Formula & System & Method & Remark & ¹⁷O quadrupole coupling constant (C_Q) [MHz] \\
\hline
amorphous InGaZnO$_{4}$ with a low mass density of 4.75 g cm⁻³ & O atom (bonded to 2 In, 1 Ga and 1 Zn; 2.55 Å from the defect) at an O vacancy (charge +2; the missing O was bonded to 1 In, 1 Ga and 1 Zn; nearest metals Zn at 2.0 Å, In at 2.3 Å, Ga at 2.9 Å, Zn at 3.2 Å and Ga at 3.3 Å) & HSE06 on r2SCAN geometries & such values missed their lab check; a learned potential made the glass & -3.78 \\